compound	case	method	remark	net Rh growth per cycle (100 °C) [atoms/nm²]
thermal ALD of Rh on Rh(100) from Rh(C2H4)2Cp, then O2, then H2	doses: 10 Pa for 2 s then 100 Pa for 10 s then 100 Pa for 10 s, with 5 s purges	a mean-field microkinetic model on optB88-vdW//rev-vdW-DF2 (worse than guessing on published processes)	this model missed its lab check; the precursor already loosens a ligand as it lands; the model has no sink for the precursor's carbon, so any that stays limits growth; saturation is unsure, as dense layers rebuild the surface; no growth of Rh; that may be false, as this functional puts deposition too far uphill	0.00